DFT results

Q: What does r2SCAN meta-GGA give for monoclinic Zr$_{2}$Ti$_{2}$Hf$_{3}$Si$_{5}$ (C2)?
A: The avg. NN distance at the Hf site (14 neighbors) is 3.052 angstrom.